Calculated properties

| Formula | Method | Remark | Minimum energy thermochemically required for the reaction at 0 K [eV] |
|---|---|---|---|
| the gas-phase dissociative ionization e⁻ + InCl2(StBu) → InCl(StBu) + Cl⁺ + 2 e⁻ | ωB97M-V//ωB97X-D3(BJ) | not checked against measurements | 16.84 |